Simulation summary

## monoclinic Pd-Zn compound Pd2Zn [P2/m]
r2SCAN results
plasma frequency: 5.40 eV
Fermi-surface rms average of v_F: 6.75 ×10⁵ m/s
ρλ: 12.0 ×10⁻¹⁶ Ω m²
minimum plasma frequency: 4.54 eV
largest principal plasma frequency: 6.16 eV
resistivity–mean free path product along the best axis: 8.66 ×10⁻¹⁶ Ω m²

## monoclinic MgCm2IrO6 [P21/c]
r2SCAN results
plasma frequency: 0.36 eV
Fermi-surface rms average of v_F: 0.81 ×10⁵ m/s
ρλ: 345 ×10⁻¹⁶ Ω m²
minimum plasma frequency: 0.26 eV
largest principal plasma frequency: 0.47 eV
resistivity–mean free path product along the best axis: 226 ×10⁻¹⁶ Ω m²